At the r2SCAN meta-GGA level, ordered Ga0.5Al0.5N in P3m1, #156 (under biaxial strain of -1% in the (0001) plane) shows a calculated energy gap of 3.43 eV. According to r2SCAN0, Ca2LaLiO12Ti4 in I4/mmm, #139 has a calculated energy gap of 4.61 eV. At the DFT (PBE) level, ordered Mg0.5Cd0.5Te in P3m1, #156 shows a softest optical mode frequency at q = 0 (negative if unstable) of 33.80 cm^-1. According to PET-OMat-S (machine-learned potential), Zn4S2TeSe in P-4m2 has a G_Hill of 27.26 GPa, a VRH Young's modulus of 70.48 GPa, a second-order elastic constant C11 of 102.9 GPa, a second-order elastic constant C12 of 23.29 GPa, a second-order elastic constant C13 of 44.85 GPa and a second-order elastic constant C33 of 78.39 GPa. According to DFT (PBEsol), GeO7Sc2Si in Cm, #8 has a cell length a of 6.462 Å, a unit cell dimension b of 8.605 Å, a lattice parameter c of 4.821 Å, a density of 3.838 g/cm³, a ⟨d_NN⟩ of 1.752 Å and a β angle of the conventional unit cell of 102.4 deg. In experiments on MgTe (P63mc), the band gap is 3.49 eV (β, wurtzite, direct). According to PBE+D3(BJ), wurtzite MgTe has a calculated energy gap of 2.58 eV. At the DFT (PBE) level, ZrSnS2Se2 in C2 (-3% uniaxial strain along [010]) shows an atomic volume of 33.3 Å³ per atom. According to rigid-ion Morse (force field), CaO3Ti in R3m, #160 (remark: doubtful) has a softest optical mode frequency at q = 0 (negative if unstable) of 129.5 cm^-1. At the DFT (PBEsol) level, CsAuSe in Cmcm (+2.25% biaxial strain in the (001) plane) shows a longest Se bond length in the first coordination shell of 2.423 Å and a strain component in the direction normal to (001) of -1.572 %. At the DFT (PBE) level, Fe3Sn in Fm-3m, #225 shows an incompressibility of 144 GPa. At the DFT (PBE) level, As3B7InP5 in Cm, #8 shows an average of the 4 shortest interatomic distances from the B site of 2.056 Å. At the CHGNet 0.3.0 (machine-learned potential) level, Ti3CrCN3 in Cm (-3% uniaxial strain along [001]) shows an elastic strain energy of 4.658 meV per atom and a uniaxial normal stress (compression negative) of -5.257 GPa. At the DFT (PBEsol) level, vacancy-ordered double perovskite Cl6Cs2Te (under biaxial strain of +1% in the (001) plane) shows a softest optical mode frequency at q = 0 (negative if unstable) of 37.69 cm^-1, a ⟨ε_∞⟩ of 3.348, a directionally averaged long-wavelength refractive index of 1.830 and a linear birefringence (e-ray index minus o-ray index) of 0.001. At the PBE+D3(BJ) level, Nb2Se3Te in P3m1 (+1% biaxial strain in the (0001) plane) shows a cell length a of 3.507 Å, a lattice parameter c of 12.40 Å, a density of 6.919 g/cm³, a ⟨d_NN⟩ of 2.632 Å, a shortest Nb nearest-neighbour distance of 2.588 Å and a longest Nb bond length in the first coordination shell of 2.794 Å. At the r2SCAN meta-GGA level, Mo2NbP4Ta in Amm2, #38 shows a DOS near E_F (about ±0.2 eV) of 0.453 states/eV per atom. At the SCAN level, C2In2Mn3Re3 in P-4m2, #115 (remark: not the ground state) shows a calculated energy gap of 0.00 eV. According to PET-MAD-S 1.6 (machine-learned potential), GeSi2 in C2/m, #12 (under biaxial strain of -3% in the (001) plane) has an atomic volume of 20.1 Å³ per atom. At the RPBE level, Ag2CuNi3Sn2 in Pm, #6 (under biaxial strain of +0.5% in the (010) plane) shows a calculated energy gap of 0.00 eV. According to MACE-MPA-0 (machine-learned potential), Al2GaSb3 in I-4m2, #119 (under uniaxial strain of -1% in the [001] direction) (remark: without LO-TO splitting) has a highest phonon wavenumber at q = 0 (without LO–TO splitting) of 292 cm^-1. At the Stillinger-Weber (force field) level, CdHg2SeTe2 in P3m1 (+5.4% shear strain between [1-100] and [11-20]) (remark: without LO-TO splitting) shows a highest phonon wavenumber at q = 0 (without LO–TO splitting) of 238 cm^-1. According to SevenNet-l3i5 (machine-learned potential), Ni3PbPtSi in P3m1, #156 has a second-order elastic constant C11 of 158.8 GPa, a second-order elastic constant C12 of 181.8 GPa, a second-order elastic constant C13 of 73.74 GPa, a second-order elastic constant C33 of 100.1 GPa and a second-order elastic constant C44 of -7.02 GPa. According to PET-OMat-S (machine-learned potential), Al4CuRh in Cmmm, #65 has a formation energy of -0.37 eV per atom. According to DFT (PBEsol), Ge2NiPd in Pmn2_1, #31 (under uniaxial strain of +1.2% in the [010] direction) has a DOS near E_F (about ±0.2 eV) of 0.310 states/eV per atom and a uniaxial normal stress (compression negative) of 1.260 GPa. According to SevenNet-l3i5 (machine-learned potential), Al5In2Sb7 in I-4m2, #119 has a G_Hill of 15.36 GPa, a VRH Young's modulus of 41.07 GPa, a second-order elastic constant C11 of 67.14 GPa, a second-order elastic constant C12 of 26.50 GPa, a second-order elastic constant C13 of 33.77 GPa and a second-order elastic constant C33 of 55.73 GPa. According to PBE+D3(BJ), LiSeSnTe in R3m, #160 (remark: doubtful: it includes the strain energy of another functional's geometry) has a formation energy of -0.62 eV per atom. At the vdW-DF-cx level, Se5TaV in I4mm, #107 (remark: doubtful) shows a largest atomic spin magnetic moment of 0.431 μ_B. At the r2SCAN meta-GGA level, brownmillerite-type In2O5Sr2 (under uniaxial strain of -0.8% in the [100] direction) shows an elastic strain energy of 0.376 meV per atom and a uniaxial normal stress (compression negative) of -0.837 GPa. According to DFT (PBE), CsCl-type RuSi has a Drude plasma energy ħω_p averaged over directions of 5.771 eV and a mean ρ_0 × λ over crystal directions of 16.62 10⁻¹⁶ Ω m². According to DFT (PBE), ordered Cd0.5Zn0.5S in P3m1, #156 has a formation energy of -0.71 eV per atom. At the HSE06@PBE level, Cs3RbClI3 in R-3m (+2% biaxial strain in the (10-10) plane) shows a calculated energy gap of 4.64 eV. At the PBE+U level, Fe2VO3F3 in Pmn21 shows a largest atomic spin magnetic moment of 3.750 μ_B. As measured, unstrained Fe0.5Ni0.5 (alloy, Fm-3m) has a saturation moment per atom of 1.56 μB (single crystal, 300 K, disordered, volume magnetization). According to DFT (PBE), FeNi in R-3m, #166 (lattice parameters set to FePd values) has a total magnetic moment per atom of 1.78 μ_B/atom.